DFT results

1. one Ti atom on free-standing pristine graphene, at 6% biaxial tension, where it lands, in a periodic sheet of 72 atoms: r2SCAN+rVV10 work function of the atom-bearing side 3.45 eV
2. CN* adlayer on hexagonal MoSi2(10-11) (Si termination), surface cell area 1.07 nm²: r2SCAN+rVV10//rev-vdW-DF2 (remark: not checked against measurements; the surface itself rearranges; at best metastable in rev-vdW-DF2; lies above a mixture of thinner and denser layers in rev-vdW-DF2; may be far too high, as forms that rebuild the surface were set aside) average formation energy per adsorbate at a coverage of 9.4 nm⁻², relative to gas-phase CH4, NH3 and H2 2.85 eV